DFT results

| compound | symmetry | case | functional | remark | result |
|---|---|---|---|---|---|
| silicon-I | - | Re substitutional, charge -1, atom: Si with 1 Re at 2.34 Å and 3 Si at 2.36 Å, 2.3 Å from the defect | HSE06 ΔSCF on r2SCAN geometries | such values missed their lab check; one k-point can split like atoms by about 0.3 eV; the frozen core may make Si's shifts 10 to 20% too large | Si 2p core-level shift (CLS) referenced to the ideal bulk crystal -0.85 eV |
| 2H-tungsten disulfide | - | Ta atom occupying a W lattice site, 2H polytype, at the measured lattice, charge -1, atom: W with 6 S at 2.40 to 2.41 Å, 3.2 Å from the defect | PBEsol ΔSCF on r2SCAN geometries | such values missed their lab check, which had only other elements | W 4f core-level shift (CLS) referenced to the ideal bulk crystal -0.51 eV |
| IGZO | P2/m | complex of a Hf atom occupying an In lattice site and a vacant In site, Ga and Zn ordered in rows, charge -1, spin 1/2, on the In site with 6 O at a mean 2.19 Å and the In site with 6 O at a mean 2.19 Å, about C1 symmetry, nucleus: In with 6 O at 2.14 to 2.22 Å, 5.07 Å from the atom with the most spin | HSE06 | the isotropic part lacks core polarization | ¹¹⁵In isotropic hyperfine constant -5.29 MHz; axial component of the ¹¹⁵In hyperfine tensor, (A∥ − a<sub>iso</sub>)/2 0.25 MHz |
| amorphous oxide of Ga and Zn in the atomic ratio 5:1 | - | Ga atom (bonded to 5 O at 1.84 to 2.14 Å), defect-free, melt-quenched sample 1 | HSE06 on r2SCAN geometries | such values missed their lab check; a learned potential made the glass; the sign means little, as η is near 1 | ⁷¹Ga NMR quadrupolar coupling parameter C_Q 15.5 MHz |